Simulation summary

Co2Ge3O8 (space group C2/m) / r²SCAN / unit-cell edge length a: 9.757 Å / b: 5.730 Å / lattice parameter c: 4.905 Å
Ge7Ta10 (space group P-31m), In-on-Ge substitution (6-fold site), 1 of 14 replaced / PBEsol / substitution energy: 2.71 eV